Compound & Case & Theory & Remark & Quadrupole coupling C_Q of ¹⁷O [MHz] \\
\hline
amorphous InGaZnO4 quenched at 270 K/ps & O atom (bonded to 2 In and 1 Ga; 3.84 Å from the defect) at an O vacancy holding one H (charge +1; as H on metal; the missing O was bonded to 2 In and 2 Zn; nearest metals In at 1.9 Å, In at 2.4 Å, Zn at 2.8 Å, Zn at 2.8 Å and Zn at 3.0 Å) & HSE06 on r²SCAN geometries & such values missed their lab check; a learned potential made the glass & 4.39 \\